{"formula": "amorphous InGaO_x (In/Ga = 3/1)", "case": "Ga atom (neighbours O at 1.80, 1.84 and 1.85 Å; H at 1.62 Å; nearest metal Ga at 3.15 Å; 1.62 Å from the defect) at an O vacancy holding two H (charge 0; as two H on metals; the missing O was bonded to 2 In and 2 Ga; nearest metals Ga at 2.1 Å, In at 2.1 Å, Ga at 2.2 Å, In at 2.5 Å and Ga at 3.3 Å)", "xc": "HSE06 ΔSCF on r2SCAN geometries", "remark": "not checked against measurements; a learned potential made the glass", "Ga 2p core-level shift (CLS) from the mean Ga binding energy in the pristine film [eV]": -0.26}
{"formula": "rearranged amorphous SiO2 with free OH groups after adsorption of 4.1 HCl/nm²", "case": "1.45 nm² cell", "xc": "HSE06//r2SCAN+rVV10", "remark": "a rebuilt layer, which a real surface needn't reach; one patch of a glass that a learned potential made", "vacuum-referenced VBM of the slab's upper half [eV]": -9.02, "CBM of the slab's upper half vs. vacuum [eV]": -1.88}
{"formula": "elementary step CH2N* + * → CH2* + N* on Al3Ti(110) with Al termination", "xc": "rev-vdW-DF2", "remark": "this method missed its lab check", "forward activation barrier from the adsorbed reactant [eV]": 1.13}
{"formula": "gas-phase reaction La(OtBu)3 + NH3 → La(NH2)(OtBu)2 + tBuOH", "xc": "transition-state theory on ωB97M-V//PBE0-D3(BJ)", "remark": "not checked against measurements; the saddle lies below the separated products; the reactants first form a complex; the barrier from the reactants' complex may be much higher", "lg(k′/s⁻¹) at 200 °C and 100 Pa coreactant partial pressure, pseudo-first-order": -0.4, "lg(k′/s⁻¹) at 300 °C and 100 Pa coreactant partial pressure, pseudo-first-order": 1.4, "lg(k′/s⁻¹) at 400 °C and 100 Pa coreactant partial pressure, pseudo-first-order": 2.7}
{"formula": "gas-phase TS for protolytic formation of Rh(NH2NH)F5 from RhF6 and N2H4 with release of HF", "case": "quartet path", "xc": "ωB97X-D3(BJ)", "length of the forming H–F bond [Å]": 0.97, "Mayer bond order of the developing hydrogen–fluorine bond": 0.85}
{"formula": "elementary step P2* → 2 P* on IrAl(110) with mixed Al/Ir termination", "xc": "optB88-vdW//rev-vdW-DF2", "remark": "the same calculation in rev-vdW-DF2 missed its lab check; an adsorbate's atoms are at most weakly bonded to each other; no saddle, and the path may rise further", "barrier along the proposed path, relative to the adsorbed reactant [eV]": 0.06}
{"formula": "rhombohedral La3Ir2 intermetallic", "sg": "R-3", "case": "r2SCAN structure", "xc": "LAK", "remark": "the structure isn't fully relaxed", "specific Sharvin conductance, (0001) plane [×10¹⁵ S/m²]": 0.235, "specific Sharvin conductance, (10-10) plane [×10¹⁵ S/m²]": 0.266, "specific Sharvin conductance, (11-20) plane [×10¹⁵ S/m²]": 0.263, "specific Sharvin conductance, (10-11) plane [×10¹⁵ S/m²]": 0.261}
{"formula": "rutile TiO2 with 1 N for O and 1 F for O in 8 formula units", "case": "lowest arrangement found, stress-free, space group Cm, the ideal rutile cell's axes a ≤ b", "xc": "r2SCAN+rVV10", "remark": "this method missed its lab check; undoped rutile TiO2 comes out much too soft", "soft-mode frequency along the a axis [cm^-1]": 90, "frequency of the b-polarised soft phonon [cm^-1]": 90, "ω_soft (E ∥ c) [cm^-1]": 99, "soft-mode dielectric strength normalised to the sum over all polar phonons (E ∥ a)": 0.13, "soft-mode fraction of the ionic dielectric tensor component ε_ion,bb": 0.13, "soft-mode fraction of the ionic dielectric tensor component ε_ion,cc": 0.46}
{"formula": "gas-phase LaS homolysis to La and S", "xc": "ωB97M-V//ωB97X-D3(BJ)", "remark": "not checked against measurements; includes a large, rough spin-orbit shift; an atom's spin-orbit lowering may be too small", "BDE at 0 K [eV]": 5.61}
{"formula": "the reaction AlH2(EtCp)* → AlH(EtCp)* + H* on Al/Ni-terminated NiAl(110)", "xc": "rev-vdW-DF2", "remark": "this method puts whole depositions too far uphill", "reaction energy E_rxn, non-interacting separate adsorbates [eV]": -0.13}
{"formula": "amorphous phase of In-Ga-Zn-O with 5:1:6 cation stoichiometry", "case": "O atom (bonded to 2 In and 1 Zn; 3.32 Å from the defect) at interstitial H (charge -1; as H on metal; nearest metals Zn at 1.7 Å, Zn at 1.7 Å, Ga at 2.8 Å, Zn at 3.0 Å and In at 3.1 Å)", "xc": "LAK on r2SCAN geometries", "remark": "such values missed their lab check; a learned potential made the glass; usually not the lowest form at this charge", "¹⁷O quadrupolar coupling constant C_Q [MHz]": 4.09}
{"formula": "freestanding Hf0.5Zr0.5O2 membrane with (001) faces and 6 cation layers, derived from the polar oIII polymorph (Pca2_1)", "case": "polar axis c, Hf and Zr in alternate planes, 1×2 cell, with 2 × (OH⁻ added on the positive face and H⁺ added on the negative face), doped with 1 Ti for Hf per 53 Å² cell, dopants in the middle layers", "xc": "r2SCAN+rVV10", "remark": "not checked against measurements", "dissolution energy of rutile TiO2 with displaced host cations forming monoclinic HfO2 [eV per Ti]": 0.229}
{"formula": "Al(CH3) adsorbed on Al/Sc-terminated Al3Sc(111)", "xc": "RPBE//rev-vdW-DF2", "remark": "the same calculation in rev-vdW-DF2 missed its lab check", "energy of formation from Al(s), CH4(g) and H2(g) [eV]": 0.28}
{"formula": "dimerized Si(100) (2×1) with a monolayer of Cl, one on each dimer atom", "case": "surface Si atom (bonded to Cl and 3 Si, and to N of the adsorbate; 1.8 Å below the adsorbate-free surface's top heavy atom) beside intact adsorbed BuNH2, coverage 0.85 per nm²", "xc": "PBEsol ΔSCF on r2SCAN+rVV10 geometries", "Si 2p3/2 core-electron binding energy (CEBE) from the adsorbate-free substrate's vacuum level on a scale anchored to one measured line [eV]": 106.13, "Si 2p3/2 CLS relative to the substrate component [eV]": 1.12}
{"formula": "electron-induced heterolysis C2F5 → CF3⁺ + CF2⁻ in the gas phase", "case": "parent molecule: pentafluoroethyl radical", "xc": "PBE0-D3(BJ)//ωB97X-D3(BJ)", "remark": "not checked against measurements", "minimum energy thermochemically required for the reaction at 0 K [eV]": 11.34}
{"formula": "monoclinic O2Zr", "sg": "P2_1/c", "case": "Cr interstitial defect", "xc": "r2SCAN", "nearest-neighbour Cr–O distance, charge state +5 [Å]": 1.73, "nearest-neighbour Cr–O distance, charge state +4 [Å]": 1.80, "nearest-neighbour Cr–O distance, charge state +2 [Å]": 1.92, "nearest-neighbour Cr–O distance, charge state +1 [Å]": 1.96, "nearest-neighbour Cr–O distance, charge state 0 [Å]": 2.00}